Computed values

Task: estimate the PBEsol on r2SCAN geometries result for an N vacancy (4.4 Å into the electrode from the electrode's outer plane; nearest its centre are Ta at 1.8 Å, Ta at 1.9 Å and Ta at 2.1 Å) in a stack of amorphous Al2O3 between TaN(001) electrodes with 4.8 more O per nm² (remark: atoms' shifts narrowly missed their lab check; one small model of the interface; the stack has a lower, rebuilt form).
Answer: initial-state Ta 4f binding-energy shift caused by the defect (one atom 1.8 Å from the defect's centre) -0.71 eV, initial-state Ta 4f binding-energy shift caused by the defect (one atom 1.9 Å from the defect's centre) -0.46 eV, initial-state Ta 4f binding-energy shift caused by the defect (mean over 2 atoms 2.1 Å from the defect's centre) -0.40 eV, initial-state Ta 4f binding-energy shift caused by the defect (one atom 2.2 Å from the defect's centre, the lower in value of 2 sorts there) -0.44 eV, initial-state Ta 4f binding-energy shift caused by the defect (one atom 2.2 Å from the defect's centre, the higher in value of 2 sorts there) -0.30 eV and initial-state N 1s binding-energy shift caused by the defect (one atom 3.0 Å from the defect's centre, the lower in value of 2 sorts there) -0.10 eV